DFT results

When the reaction PH2* → PH* + H* (decomposition of an adsorbed fragment; the group's H moves to a surface Si atom that is two bonds from its site, and its P atom bonds to a surface Si atom that is two bonds from its site) at the two atoms of one dimer (Si-PH2 and Si-H) on otherwise clean Si(001) surface in its 2×1 reconstruction under −1.5% in-plane strain (2.29 nm² surface cell) is calculated with r2SCAN+rVV10 (remark: a bare dimer is flat rather than buckled in some state), the ZPE contribution to the activation energy is -0.11 eV and the difference in zero-point energy between products and reactants (products minus reactants) is 0.00 eV. We ran r2SCAN+rVV10 on r2SCAN geometries on interstitial Na in organosilicate glass (SiCOH) with a CH3/Si ratio of 2/3 (charge state 0, averaged over cells) (remark: not checked against measurements; the glass is a bond-switching model; charge or spin leaves the guest in some cells) and found that its activation barrier for moving 10 Å from the ground-state site is 0.42 eV.